DFT results

With r2SCAN+D3(BJ), we obtain for a neutral O vacancy (site 2 of 7) in BaCuP2O7 (P-1) (44-atom cell, from the pure elements) (remark: doubtful: it includes the strain energy of another functional's geometry) a formation energy of 4.68 eV. With DFT-HSE06, we obtain for double perovskite In₂MnNiO₆ (010) (film thickness 5.3 Å) (remark: doubtful: two programs disagree under PBEsol) a computed electronic band gap of 2.52 eV. Calculations on a neutral vacant potassium site (Va_K) in K₂FeC₄O₄ (Fddd, No. 70) (44-atom cell, μi = μi(pure element)) with r2SCAN+rVV10 yield a formation energy of 3.34 eV. With DFT (LDA), we obtain for Ir₃Zn (112̄0) (P6̄m2, No. 187) (film thickness 8.2 Å) (remark: doubtful: it includes the strain energy of another functional's geometry) a γ_surf of 3.45 J m-2.